ωB97X-D3(BJ) predicts that the product complex of the gas-phase protolysis Rh(CH2CHCHCH2)Cp + HBr → Rh(CH2CHCHCH2)Br + CpH (singlet) has a H-C internuclear distance for the bond formed in going from reactants to products of 1.10 Å and a H-C MBO (bond formed on reaction) of 0.94.
ωB97X-D3(BJ) predicts that the reactant complex of the gas-phase reaction Hf(MeCp)2(CH3)2 + Si(OH)2(OSiH3)2 → Hf(OSi(OH)(OSiH3)2)(MeCp)2(CH3) + CH4 (singlet; second reactant: a molecular model of a geminal silanol; surface modeled: silica) has a H-C internuclear distance for the bond formed in going from reactants to products of 2.17 Å and a H-C MBO (bond formed on reaction) of 0.09.
ωB97X-D3(BJ) predicts that the activated complex in the gas-phase protolytic reaction between Si(CH₃)₂(OH)₂ and H₂O that yields Si(CH₃)(OH)₃ and CH₄ (singlet path) has a length of the developing hydrogen–carbon bond of 1.36 Å and a Mayer bond order of the forming H-C bond of 0.45.
ωB97X-D3(BJ) predicts that the transition state of the gas-phase protolysis Ru(MeCp)2 + HI → Ru(MeCp)I + MeCpH (singlet path; MeCpH: 1-methylcyclopentadiene) has a length of the developing hydrogen–carbon bond of 1.13 Å and a Mayer bond order of the forming H-C bond of 0.80.
ωB97X-D3(BJ) gives the transition state of the gas-phase protolysis Ni(CH2CHCH2)2 + CH3SH → Ni(CH2CHCH2)(CH3S) + CH3CHCH2 (singlet path) a length of the developing hydrogen–carbon bond of 1.45 Å and a Mayer bond order of the forming H-C bond of 0.42.
ωB97X-D3(BJ) predicts that the transition state of the gas-phase protolysis Ir(EtCp)(CO)2 + N2H4 → Ir(NH2NH)(CO)2 + EtCpH (singlet path; EtCpH: 1-ethylcyclopentadiene) has a length of the developing hydrogen–carbon bond of 1.18 Å and a Mayer bond order of the forming H-C bond of 0.72.
ωB97X-D3(BJ) predicts that the transition state of the gas-phase protolysis Rh(MeCp)(chd) + HCOOH → Rh(HCOO)(chd) + MeCpH (singlet path; MeCpH: 1-methylcyclopentadiene, chd: 1,3-cyclohexadiene) has a length of the developing hydrogen–carbon bond of 1.43 Å and a Mayer bond order of the forming H-C bond of 0.45.
ωB97X-D3(BJ) predicts that the transition state of the gas-phase protolysis Rh(EtCp)(CO)2 + HCl → RhCl(CO)2 + EtCpH (singlet path; EtCpH: 1-ethylcyclopentadiene) has a length of the developing hydrogen–carbon bond of 1.30 Å and a Mayer bond order of the forming H-C bond of 0.52.